When Si-site Nb in β-N$_4$Si$_3$ (total magnetization (μB): 2 for q = -1, 1 for q = -2) is calculated with DD-r2SCAN (remark: such values missed their lab check), the relaxation energy (charge -1, from the geometry of charge -2) is 1.26 eV, the Huang Rhys factor (charge -1, from the geometry of charge -2) is 25, the effective phonon energy (charge -1, along the -1/-2 configuration coordinate) is 45 meV, the relaxation energy (charge -2, from the geometry of charge -1) is 0.93 eV, the Huang Rhys factor (charge -2, from the geometry of charge -1) is 21 and the effective phonon energy (charge -2, along the -1/-2 configuration coordinate) is 38 meV.
We ran DD-r2SCAN on Ir in an interstitial position in monoclinic HfO$_2$ (total magnetization (μB): 1 for q = +2, 0 for q = +1) (remark: such values missed their lab check) and found that its relaxation energy (charge +2, from the geometry of charge +1) is 0.94 eV, its Huang Rhys factor (charge +2, from the geometry of charge +1) is 26, its effective phonon energy (charge +2, along the +2/+1 configuration coordinate) is 29 meV, its relaxation energy (charge +1, from the geometry of charge +2) is 1.01 eV, its Huang Rhys factor (charge +1, from the geometry of charge +2) is 27 and its effective phonon energy (charge +1, along the +2/+1 configuration coordinate) is 31 meV.
We ran HSE on a pair made of Si-site Mg and H in an interstitial position in quartz (O$_2$Si) (P3$_2$21) (total magnetization (μB): 1 for q = 0, 0 for q = -1) (remark: such values missed their lab check) and found that its relaxation energy (charge 0, from the geometry of charge -1) is 1.02 eV and its relaxation energy (charge -1, from the geometry of charge 0) is 1.54 eV.
When B in an interstitial position in Si-I (total magnetization (μB): 0 for q = +1, 1 for q = 0) is calculated with DD-r2SCAN (remark: one charge is never the lowest (negative U); from an extrapolated curve; such values missed their lab check), the relaxation energy (charge 0, from the geometry of charge +1) is 0.67 eV and the Huang Rhys factor (charge 0, from the geometry of charge +1) is 31.